Simulation summary

| Compound | Space group | System | Method | Enthalpy of formation [eV/atom] | experiment |
|---|---|---|---|---|---|
| AlTi4N4 | I4/m | - | r2SCAN | -1.56 | - |
| Co8Ge | I4/mmm | - | r2SCAN | 0.03 | - |
| YRuSi2 | Cmcm | - | r2SCAN | -0.86 | - |
| In16N15 | I-43m | non-spin-polarized | r2SCAN | -0.03 | - |
| Mg2VN3 | P-1 | - | r2SCAN | -1.09 | - |
| Ti3Mo2Tc2 | I4/mmm | - | r2SCAN | -0.38 | - |
| Ba2Mg17 | R-3m | - | r2SCAN | -0.07 | - |
| Be4ZrN4 | Cmcm | - | r2SCAN | -1.31 | - |
| Na8Au2Te5Cl30 | P-1 | - | r²SCAN+rVV10 | -1.20 | - |
| CuTaO3 | R-3 | - | HSE06 | -2.09 | - |
| Co3NiSi8 | P4/mmm | - | r2SCAN | -0.23 | - |
| La3TaSeS6 | P6_3 | - | r2SCAN | -2.01 | - |
| Ir5Be3Si2 | P212121 | - | r2SCAN | -0.59 | - |
| ordered NbHg0.5Zn2.5 | P4/mmm | - | r²SCAN+rVV10 | -0.11 | - |
| Ge2TeO6 | P31m | - | r²SCAN+D4 | -1.51 | - |
| WPt3 | P-3m1 | - | r2SCAN | -0.16 | - |
| RbHf2Ti3C4O2 | P-3m1 | - | r2SCAN | -1.57 | - |
| Mn5Fe5Si6 | Amm2 | - | r2SCAN | -0.34 | - |
| Zr2N | P42/mnm | - | r2SCAN | -1.38 | - |
| Mg4Ir6AuAs6 | Im-3m | - | r2SCAN | -0.41 | - |
| AgPt2O4 | R-3m | - | r²SCAN+rVV10 | -0.41 | - |
| boron nitride (BN) | R3m | - | HSE06 | -1.28 | BN (phase not stated): formation enthalpy = -254.4 kJ/mol (298 K) |
| K2TiS3 | Cmcm | - | r²SCAN+rVV10 | -1.60 | - |
| La6O8(O2) | C2/m | - | r2SCAN | -3.44 | - |